Calculated properties

## AuCu3Sn4 [C2/m], (010) surface, 10.7 Å film
r2SCAN results
surface energy per unit area: 0.83 J/m2

## In2GaP3 [P3m1], (11-20) slab, film 6.1 angstroms in thickness
MACE-MPA-0 (machine-learned potential) results
surface energy per unit area: 0.57 J/m2

## BiPd [P63/mmc], (10-10) surface, 11.1 Å film
PBE results
remark: doubtful: it includes the strain energy of another functional's geometry
surface energy per unit area: 0.67 J/m2

## hcp Ru, (10-10) slab, film 9.4 angstroms in thickness
PW91 results
remark: doubtful: it includes the strain energy of another functional's geometry
surface energy per unit area: 2.96 J/m2

## HfWO4 [Cmmm], (010) slab, film 3.5 angstroms in thickness
MACE-MPA-0 (machine-learned potential) results
surface energy per unit area: 1.38 J/m2

## TiWSi4 [F222], (110) slab, film 8.1 angstroms in thickness
vdW-DF2 results
remark: doubtful: it includes the strain energy of another functional's geometry
surface energy per unit area: 1.82 J/m2

## scheelite-type YAsO4 [I41/a], (001) surface, 11.1 Å film
PET-MAD-S 1.6 (machine-learned potential) results
surface energy per unit area: 0.90 J/m2

## Li2Au5 [C2/m], (100) slab, film 9.4 angstroms in thickness
PBEsol results
surface energy per unit area: 0.79 J/m2

## LaFe2Ge2 [I4/mmm], (101) slab, film 3.8 angstroms in thickness
PBE results
remark: doubtful
surface energy per unit area: 1.47 J/m2

## Cd3SSeTe [Imm2], (010) slab, film 8.9 angstroms in thickness
PET-MAD-S 1.6 (machine-learned potential) results
surface energy per unit area: 0.33 J/m2

## AuCu2Sn3 [C2/m], (110) surface, 8.2 Å film
PET-OMAD-S (machine-learned potential) results
surface energy per unit area: 0.86 J/m2

## Ca2CuO3 [Immm], (001) slab, film 18.1 angstroms in thickness
LDA results
surface energy per unit area: 1.13 J/m2

## Co2HfSi2 [I4/mmm], (100) slab, film 9.3 angstroms in thickness
r2SCAN results
remark: doubtful: it includes the strain energy of another functional's geometry
surface energy per unit area: 2.82 J/m2

## O'3-NaNiO2 [C2/m], (100) slab, film 5.0 angstroms in thickness
PBEsol results
surface energy per unit area: 0.82 J/m2

## Pt2Ni [P-3m1], (0001) surface, 12.9 Å film
PBE results
remark: doubtful: it includes the strain energy of another functional's geometry
surface energy per unit area: 0.97 J/m2

## TaNb3O8 [Cmmm], (100) slab, film 3.5 angstroms in thickness
PBEsol results
surface energy per unit area: 1.30 J/m2

## CsCl-type IrGa [Pm-3m], (110) slab, film 6.5 angstroms in thickness
PBE results
surface energy per unit area: 1.26 J/m2

## FeCo2 [P-3m1], (11-20) slab, film 6.2 angstroms in thickness
revPBE results
remark: doubtful: it includes the strain energy of another functional's geometry
surface energy per unit area: 2.15 J/m2

## Ni3Sn [Pmmn], (100) slab, film 6.4 angstroms in thickness
r2SCAN results
remark: doubtful: it includes the strain energy of another functional's geometry
surface energy per unit area: 1.63 J/m2

## Al2O3 [R-3], (11-20) slab, film 9.6 angstroms in thickness
PBE results
remark: doubtful: it includes the strain energy of another functional's geometry
surface energy per unit area: 1.71 J/m2
measured: Al2O3 (phase not stated): mean surface energy = 0.905 J/m² (polycrystal)

## Li2Ag2Cl3Br [R3m], (11-20) slab, film 5.7 angstroms in thickness
PBEsol results
surface energy per unit area: 0.29 J/m2

## PtNiSi2 [Pmn21], (100) slab, film 5.3 angstroms in thickness
PET-OMat-S (machine-learned potential) results
surface energy per unit area: 1.47 J/m2

## MgS [P63mc], (10-10) slab, film 10.5 angstroms in thickness
MACE-MPA-0+D3(BJ) (machine-learned potential) results
surface energy per unit area: 1.08 J/m2

## LiFeP [P4/nmm], (100) slab, film 9.2 angstroms in thickness
PBE results
remark: doubtful
surface energy per unit area: 1.63 J/m2